Computed values

* monoclinic ZrO2 (P21/c), O-O pair (O_i–O_i), charge +1, spin 1/2, about C1 symmetry, nucleus: O with 3 Zr at 2.07 to 2.15 Å and 1 O at 2.24 Å, 2.24 Å from the atom with the most spin: HSE06 ¹⁷O A-tensor eigenvalue of smallest magnitude -1.67 MHz, ¹⁷O principal hyperfine coupling constant (middle by magnitude) -1.93 MHz, principal component of A(¹⁷O) with the largest absolute value -80.3 MHz, core correction A_1c to the ¹⁷O Fermi-contact hyperfine coupling 22.4 MHz
* HfSiO4 (I41/amd), N on O's site next to interstitial H, charge -1, spin 1/2, about C1 symmetry, nucleus: O with 1 Si at 1.61 Å and 2 Hf at 2.21 Å, 2.21 Å from the atom with the most spin: HSE06 (remark: this charge is never the stable one) ¹⁷O A-tensor eigenvalue of smallest magnitude 3.26 MHz, ¹⁷O principal hyperfine coupling constant (middle by magnitude) 7.83 MHz, principal component of A(¹⁷O) with the largest absolute value 8.36 MHz, core correction A_1c to the ¹⁷O Fermi-contact hyperfine coupling 0.12 MHz
* monoclinic HfO2 (P21/c), Ni on Hf's site, charge 0, spin 1, about C1 symmetry, nucleus: O with 1 Ni at 1.86 Å and 2 Hf at 2.05 to 2.12 Å, 1.86 Å from the atom with the most spin: HSE06 (remark: the ground state is unsure) ¹⁷O A-tensor eigenvalue of smallest magnitude 2.61 MHz, ¹⁷O principal hyperfine coupling constant (middle by magnitude) -5.58 MHz, principal component of A(¹⁷O) with the largest absolute value -8.20 MHz, core correction A_1c to the ¹⁷O Fermi-contact hyperfine coupling -2.19 MHz
* ZnO, Se replacing O, charge +1, spin 1/2, about C1 symmetry, nucleus: O with 4 Zn at 1.92 to 2.00 Å, 3.28 Å from the atom with the most spin: HSE06 (remark: rough, as it's sensitive to the k-mesh) ¹⁷O A-tensor eigenvalue of smallest magnitude 0.86 MHz, ¹⁷O principal hyperfine coupling constant (middle by magnitude) 0.96 MHz, principal component of A(¹⁷O) with the largest absolute value -19.2 MHz, core correction A_1c to the ¹⁷O Fermi-contact hyperfine coupling 5.62 MHz
* low quartz (SiO2), Al-F pair (Al_Si–F_O), charge -1, spin 1/2, about C1 symmetry, nucleus: O with 2 Si at 1.60 to 1.63 Å, 1.63 Å from the atom with the most spin: HSE06 (remark: this charge is never the stable one) ¹⁷O A-tensor eigenvalue of smallest magnitude -36.6 MHz, ¹⁷O principal hyperfine coupling constant (middle by magnitude) -37.2 MHz, principal component of A(¹⁷O) with the largest absolute value -52.1 MHz, core correction A_1c to the ¹⁷O Fermi-contact hyperfine coupling 3.05 MHz
* InGaZnO4 (P2/m), Se on O's site, Ga and Zn ordered in rows, charge +1, spin 1/2, on the O site with 2 Ga and 2 Zn at a mean 2.03 Å, about Cs symmetry, nucleus: O with 1 Zn at 1.94 Å and 3 In at 2.17 to 2.18 Å, 2.96 Å from the atom with the most spin: HSE06 (remark: this charge is never the stable one) ¹⁷O A-tensor eigenvalue of smallest magnitude -11.4 MHz, ¹⁷O principal hyperfine coupling constant (middle by magnitude) -11.4 MHz, principal component of A(¹⁷O) with the largest absolute value -46.3 MHz, core correction A_1c to the ¹⁷O Fermi-contact hyperfine coupling 9.94 MHz
* sinoite (Si2N2O), Al replacing Si, charge 0, spin 1/2, about C1 symmetry, nucleus: O with 2 Si at 1.61 to 1.64 Å, 2.72 Å from the atom with the most spin: HSE06 ¹⁷O A-tensor eigenvalue of smallest magnitude 1.39 MHz, ¹⁷O principal hyperfine coupling constant (middle by magnitude) 1.50 MHz, principal component of A(¹⁷O) with the largest absolute value -14.1 MHz, core correction A_1c to the ¹⁷O Fermi-contact hyperfine coupling 4.07 MHz
* HfZrO4 (Pc), C-H pair (C_O–H_i), polar orthorhombic phase, Hf and Zr in alternate (001) planes, charge 0, spin 1/2, on the O site with 2 Hf and 1 Zr at a mean 2.11 Å, about C1 symmetry, nucleus: O with 2 Hf at 2.05 to 2.16 Å and 1 Zr at 2.15 Å, 2.83 Å from the atom with the most spin: HSE06 (remark: this charge is never the stable one) ¹⁷O A-tensor eigenvalue of smallest magnitude -1.93 MHz, ¹⁷O principal hyperfine coupling constant (middle by magnitude) -2.24 MHz, principal component of A(¹⁷O) with the largest absolute value -11.7 MHz, core correction A_1c to the ¹⁷O Fermi-contact hyperfine coupling 2.39 MHz